Calculated properties

According to r2SCAN meta-GGA, CHfInSc₂ [P4/mmm] has an ε″ (interband, 0.5 eV) of 0.40, an ε″ (interband, 0.75 eV) of 0.04, an ε″ (interband, 1 eV) of 0.62, an ε″ (interband, 1.25 eV) of 5.8, an ε″ (interband, 1.5 eV) of 14 and an ε″ (interband, 2 eV) of 17.

At the r²SCAN+rVV10 level, Ba₄GaSb₄ [P4₂/nmc] shows an ε″ (interband, 0.5 eV) of 13, an ε″ (interband, 0.75 eV) of 4.6, an ε″ (interband, 1 eV) of 2.6, an ε″ (interband, 1.25 eV) of 3.5, an ε″ (interband, 1.5 eV) of 4.1 and an ε″ (interband, 2 eV) of 6.3.

At the r2SCAN meta-GGA level, RhSnY₂ [P2₁/m] shows an ε″ (interband, 3 eV) of 12 and an ε″ (interband, 5 eV) of 6.9.

At the r2SCAN meta-GGA level, Mg2Ir2Si [Immm] shows an ε″ (interband, 3 eV) of 8.3 and an ε″ (interband, 5 eV) of 8.6.

At the r²SCAN+rVV10 level, As₄La₃Y [Cmmm] shows an ε″ (interband, 0.5 eV) of 6.1, an ε″ (interband, 0.75 eV) of 9.8, an ε″ (interband, 1 eV) of 9.6, an ε″ (interband, 1.25 eV) of 9.0, an ε″ (interband, 1.5 eV) of 9.0 and an ε″ (interband, 2 eV) of 8.7.

At the r2SCAN meta-GGA level, ScMg2Au [Cmcm] shows an ε″ (interband, 0.5 eV) of 81, an ε″ (interband, 0.75 eV) of 49, an ε″ (interband, 1 eV) of 42, an ε″ (interband, 1.25 eV) of 37, an ε″ (interband, 1.5 eV) of 28 and an ε″ (interband, 2 eV) of 14.

According to r2SCAN meta-GGA, CaSn [Cmcm] has an ε″ (interband, 3 eV) of 17 and an ε″ (interband, 5 eV) of 6.0.

According to r2SCAN meta-GGA, AgZn4 [Immm] has an ε″ (interband, 3 eV) of 8.9 and an ε″ (interband, 5 eV) of 2.3.